Calculated properties

SiO2(101) (α-cristobalite, 4.9 single silanols/nm²), band of the torsion of OH bonded to Si (one mode per cell) at the reacting site before the step O-HfI3* + NH3 → O-HfI2(NH2)* + HI (earlier: HfI4 binds at O-H and loses I as HI), supercell cross-section 1.6 nm² by r2SCAN+rVV10 (remark: such values missed their lab check in r2SCAN+rVV10) → harmonic wavenumber 458 cm-1, harmonic wavenumber with D in place of H 328 cm-1